r2SCAN ΔSCF on HSE06 geometries gives an added As atom (bonded to 2 O at 1.77 Å and 1 Si at 2.45 Å; 1.5 Å into the amorphous SiO2 from the interface) at a Si dangling bond (backed by two O and one Si) with As in place of the Si (charge 0; 1.5 Å into the amorphous SiO2 from the interface) in a stack of SiO2 on Si(110) (remark: atoms' shifts narrowly missed their lab check; one small model of the interface) a difference of the As 3d binding energy from that of gaseous AsH3 (the solid's counted from the valence band maximum of Si, and the gas's from the vacuum level) of -6.07 eV.